Calculations on BSe (P6₃/mmc, #194) with DFT-HSE06 yield a near-Fermi-level density of states (DOS, window half-width ≈ 0.2 eV) of 0.156 states/eV per atom and a ⟨vF⟩ of 12.77 10⁵ m/s.
With HSE12, we obtain for L12 Ni3Sn (Pm-3m) (+3% biaxial strain in the (001) plane) (remark: without LO-TO splitting) a highest-frequency Γ mode without LO–TO splitting of 251 cm⁻¹.
With DFT-r2SCAN, we obtain for hexagonal MnCoGe (P6₃/mmc, #194) (+3% strain along [112̄0], no Poisson relaxation) a lowest optical-branch frequency at the BZ center (negative for an imaginary mode) of -90.76 cm⁻¹.
With DFT-PBEsol, we obtain for BaMgCu (P6̄m2, #187) a direction-averaged resistivity scaling figure of merit (ρ0λ) of 16.59 10⁻¹⁶ Ω m², an in-plane ρλ product of 14.93 10⁻¹⁶ Ω m², a (ρλ)_c of 21.32 10⁻¹⁶ Ω m² and a VRH Poisson's ratio of 0.420.
Calculations on AgTeF6 (Fm-3m) with PET-MAD-S 1.6 (machine-learned potential) (remark: without LO-TO splitting) yield a highest-frequency Γ mode without LO–TO splitting of 453 cm⁻¹.
With DFT-r2SCAN, we obtain for RbLaF₄ (P4/mmm, #123) an a of 4.092 Å, a cell parameter along the c axis of 6.536 Å, a mass density of 4.558 g/cm³ and an average nearest-neighbor distance of 2.504 Å.
Calculations on LaPdSn₂Si (I4mm, #107) with DFT-HSE06 yield a lowest optical-branch frequency at the BZ center (negative for an imaginary mode) of 73.66 cm⁻¹.
Calculations on Cu₂AlBS₄ (I4̄, #82) with HISS yield a calculated smallest valence-to-conduction band gap at the same k-point of 3.492 eV.
Calculations on InAl₃AsP₃ (Amm2, #38) with DFT-PBEsol yield a mean atomic volume of 22.2 Å3/atom.
With DFT-r2SCAN, we obtain for Ta₂V₅ (I4/mmm, #139) (lattice fixed to that of Ta₂Nb₅) an average nearest-neighbor distance of 2.822 Å and an average nearest-neighbor distance at the 8-coordinate V site of 2.815 Å.
Calculations on SO₂ (P2₁, #4) (at 3 GPa) with CHGNet 0.3.0+D3(BJ) (machine-learned potential) yield a lowest optical-branch frequency at the BZ center (negative for an imaginary mode) of 81.66 cm⁻¹.
With PET-OMAD-S (machine-learned potential), we obtain for SrZnOTe (P63mc) a VRH shear modulus G of 24.08 GPa, a VRH-averaged elastic modulus E of 62.33 GPa, a single-crystal elastic constant C11 of 97.24 GPa, a single-crystal elastic constant C12 of 43.23 GPa, a single-crystal elastic constant C13 of 30.66 GPa and a single-crystal elastic constant C33 of 64.76 GPa.